In2GaP2Sb in P3m1 by PET-MAD-S 1.6 (machine-learned potential) (remark: without LO-TO splitting) → maximum zone-center phonon frequency (no LO-TO splitting) 326 cm^-1